First-principles data

r2SCAN+rVV10 run on rearranged configuration of clean monoclinic HfO2(001) after HCl adsorption at 11.4 molecules/nm², 1.05 nm² cell (remark: a rebuilt layer, which a real surface needn't reach; from a provisional projection) finished: mean ICOHP per H-O bond, added H with 1 O neighbors = -9.03 eV, mean BO(H–O) by ICOBI, added H bonded to 1 O = 0.73